First-principles data

When the (001) surface plane of fcc ruthenium (film thickness 5.6 Å) is calculated with PBE+SOC, the average DOS within approximately ±0.2 eV of the Fermi level is 1.632 states/eV per atom.